Computed values

cod adsorbed on Pt(111) (cod: 1,5-cyclooctadiene) was studied in rev-vdW-DF2, where its closest C(ads)–Pt(surf) contact equals 2.10 Å and its d_max(C-C) within the adsorbate equals 1.54 Å.